DFT results

Q: What does PET-OMat-S (machine-learned potential) give for Ga3PAsSb (C222)?
A: The formation energy is -0.25 eV per atom.

Task: estimate the DFT (LDA) result for SnBeBaO4 (Cm).
Answer: formation energy -2.56 eV per atom

Q: What does DFT-HSE06 give for RbCsHCl (R3m)?
A: The formation energy is -1.12 eV per atom.

Task: estimate the MACE-MPA-0 (machine-learned potential) result for CaPdP2O6 (R3).
Answer: formation energy -2.03 eV per atom

Q: What does mBEEF give for NiRu5 (P-6m2)?
A: The formation energy is 0.06 eV per atom.

Q: What does DFT (LDA) give for HgAg2GeSe2Te2 (Fmm2)?
A: The formation energy is -0.08 eV per atom.

Task: estimate the WC result for SnHfO3 (P21/m) (remark: doubtful: it includes the strain energy of another functional's geometry).
Answer: formation energy -2.67 eV per atom

Q: What does r2SCAN+rVV10 give for W2ZrS2Se4 (C2)?
A: The formation energy is -0.82 eV per atom.